When MnFe5Al3 (Fmm2) is calculated with PBEsol (remark: doubtful), the Voigt-Reuss-Hill Poisson ratio ν_VRH is 0.288, the isotropic aggregate V_P is 6.633 km/s, the polycrystalline transverse sound velocity is 3.617 km/s and the Debye temperature from elastic constants is 536.1 K.
We ran PBEsol on cadmium telluride (at 3 GPa) and found that its Voigt-Reuss-Hill Poisson ratio ν_VRH is 0.394, its isotropic aggregate V_P is 3.418 km/s, its polycrystalline transverse sound velocity is 1.430 km/s and its Debye temperature from elastic constants is 151.5 K. Measurements on CdTe (sphalerite, F-43m) at ambient pressure find a Debye temperature of 158 K (best fit to thermal property data). Measurements on CdTe (zincblende, F-43m) at ambient pressure find a Poisson's ratio of 0.41, a longitudinal speed of sound of 3.35 km/s and a transverse speed of sound of 1.7 km/s (300 K).